According to ωB97M-V//r2SCAN+rVV10, atomic Cl adsorbed on amorphous SiO2 with 4.1 Si-CH3 per nm² (coverage 0.69 per nm²) (remark: not checked against measurements; one small patch, and a learned potential made the glass; at best metastable, as a reacted form is lower in r2SCAN+rVV10) has a ΔE_ads (negative means binding) of -0.24 eV and an adsorption energy with respect to 1/2 Cl2(g) of 1.01 eV.
At the ωB97X-D3(BJ) level, gas-phase ligand exchange between ZnCl2 and AlH3 to form ZnHCl and AlH2Cl shows a length of the first reactant's zinc–chlorine bond undergoing reaction of 2.08 Å, a Mayer bond order of the reacting Zn-Cl bond in the first reactant of 1.10, a Hirshfeld partial charge on the Zn atom of the first reactant of 0.56 e, a length of the reacting Al–H bond in the second reactant of 1.59 Å, a Mayer bond order of the reacting Al-H bond in the second reactant of 0.95 and a Hirshfeld charge on Al in the second reactant of 0.49 e.
According to r2SCAN+rVV10, orthorhombic Pca2_1 HfO2 with Y and Gd on 3.12% and 3.12% of the cation sites and compensating V_O on 1.56% of the O sites (stress-free, one quasi-random Hf30YGdO63 cell, uniform polarization reversal through the tetragonal structure) (remark: this method missed its lab check; the tetragonal structure is distorted; real films switch at far lower fields) has an intrinsic switching field from the maximum slope of the energy path, forward of 16.4 MV/cm and an intrinsic coercive field from max. dE/dP along the path, backward switching of 12.3 MV/cm.
At the ωB97M-V/SMD//B3LYP-D4 level, the fifth transition state in the aqueous cleavage of the Si-N bond of Si(NH2)2F-NH2 (a cluster model of silicon nitride) by acid hydrolysis with H3O⁺ (3 further explicit waters, etchant at 1 mol/L, associative path; at this point: 3 H transfers) shows a Si-N WBO (bond to leaving group) of 0.43, a charge of the central Si in Knizia's intrinsic atomic orbital scheme of 1.81 e and a leaving-nitrogen IAO charge of -0.75 e.
According to PBE0-D3(BJ)//ωB97X-D3(BJ), electron-impact cracking of RuI(CO) gas to RuI⁺ + CO + 2e⁻ (remark: not checked against measurements; a ground state's spin is unsure) has an E_th (thermochemical, 0 K) of 9.79 eV.
According to PBEsol (partly with r2SCAN force constants) + T-matrix and Boltzmann transport, Fe in an interstitial position (Fe(i)) in magnesium monoxide (charge +2, 4 unpaired electrons, no free-carrier scattering, 1e20 defects/cm³) (remark: the same calculation in r2SCAN missed its lab check on dopants that give free carriers; the defect's scattering is probably a little low; leaves out scattering by the defect's spin or reorientation) has a mean phonon scattering rate at 2 THz due solely to defect-induced IFC changes of 88 ns⁻¹, a mean phonon scattering rate at 3 THz due solely to defect-induced IFC changes of 400 ns⁻¹, a mean phonon scattering rate at 4 THz due solely to defect-induced IFC changes of 250 ns⁻¹, a mean phonon scattering rate at 6 THz due solely to defect-induced IFC changes of 250 ns⁻¹, a mean phonon scattering rate at 8 THz due solely to defect-induced IFC changes of 220 ns⁻¹ and a mean phonon scattering rate at 12 THz due solely to defect-induced IFC changes of 300 ns⁻¹.
According to RPBE//rev-vdW-DF2, NH2 on Ir(111) with 3.9 preadsorbed NH per nm² (1.03 nm² cell) (remark: the same calculation in rev-vdW-DF2 missed its lab check on clean surfaces; the layer has a lower arrangement that the search missed; the search may have missed a lower arrangement of the layer) has a reaction energy of formation from gaseous NH3 and gaseous H2 of 0.50 eV and an adsorption energy relative to that on the clean surface (positive = destabilized) of 0.43 eV.
According to optB88-vdW//rev-vdW-DF2, C2H6 adsorbed on Ru(10-15) (remark: the same calculation in rev-vdW-DF2 missed its lab check) has a binding energy to the surface (negative if bound) of -0.49 eV and a reaction energy of formation from gaseous CH4 and gaseous H2 of 0.23 eV.
According to r2SCAN+rVV10, the reaction SiCl4 → SiCl3* + Cl* on non-crystalline Al2O3 with 7.2 surface OH groups per square nanometer (1.11 nm² cell) (remark: this method missed its lab check on barriers; a higher saddle may lie on the way; includes a surface proton's move; one patch of a glass that a learned potential made; other bonds change too; the slab has a lower form) has an activation energy from the adsorbed state of 0.20 eV.
At the TASK on r2SCAN geometries level, InAs (F-43m) with Te on 3.7% of the As sites (6.6×10²⁰ cm⁻³) (periodic array of neutral dopants, at the undoped r2SCAN+rVV10 lattice, no spin-orbit coupling) (remark: not checked against measurements) shows a number of free electrons per dopant atom of 1.
According to r2SCAN + SOC, Y2RhSi3 (P63/mmc) (r2SCAN structure) has a mean Fermi velocity v_F of 5.02 ×10⁵ m/s.
At the detailed balance with unit sticking on rev-vdW-DF2 level, O2 adsorbed on Si-terminated NbSi2(10-12) (remark: this method missed its lab check on binding energies; some starts fell apart, so it may be short-lived) shows a log₁₀ of the desorption rate coefficient in s⁻¹ at 200 °C of -11.2, a log₁₀ of the desorption rate coefficient in s⁻¹ at 300 °C of -6.4 and a log₁₀ of the desorption rate coefficient in s⁻¹ at 400 °C of -3.1.
According to r2SCAN-D4//ωB97X-D3(BJ), the gas-phase dissociative ionization e⁻ + GeMe3 → GeMe2⁺ + CH3 + 2 e⁻ (remark: not checked against measurements) has an E_th (thermochemical, 0 K) of 9.78 eV.
According to r2SCAN, a Ga atom (bonded to 5 O; 3.25 Å from the defect) at interstitial H (charge -1; as H on metal; nearest metals Zn at 1.7 Å, Zn at 1.8 Å, Ga at 2.5 Å, Zn at 3.1 Å and Ga at 3.3 Å) in a-GaZnO (Ga:Zn = 1:1) (remark: such values missed their lab check; a learned potential made the glass; usually not the lowest form at this charge) has a ⁷¹Ga quadrupole coupling constant (C_Q) of -13.0 MHz and an asymmetry parameter of the nuclear quadrupole interaction of 0.72.
According to r2SCAN, an In atom (bonded to 6 O at 2.14 to 2.36 Å) in amorphous In-Ga-Zn oxide (In:Ga:Zn = 1:2:1) (defect-free, quenched sample 2) (remark: such values missed their lab check, which had only other elements; a learned potential made the glass) has a QCC C_Q for In-115 of 248 MHz and an asymmetry parameter of the nuclear quadrupole interaction of 0.36.
At the HSE06 (partly with r2SCAN force constants) + T-matrix and Boltzmann transport level, Zn at a substitutional site (Zn(C)) in diamond (carbon) (charge +1, 3 unpaired electrons, no free-carrier scattering, 1e20 defects/cm³) (remark: the same calculation in r2SCAN missed its lab check on dopants that give free carriers; leaves out scattering by the defect's spin or reorientation; from a small supercell, whose images affect the defect strongly) shows a mode-averaged phonon-defect scattering rate at ν = 4 THz of 2.3 ns⁻¹, a mode-averaged phonon-defect scattering rate at ν = 6 THz of 130 ns⁻¹, a mode-averaged phonon-defect scattering rate at ν = 8 THz of 180 ns⁻¹, a mode-averaged phonon-defect scattering rate at ν = 12 THz of 49 ns⁻¹, a mode-averaged phonon-defect scattering rate at ν = 16 THz of 91 ns⁻¹ and a mode-averaged phonon-defect scattering rate at ν = 24 THz of 110 ns⁻¹.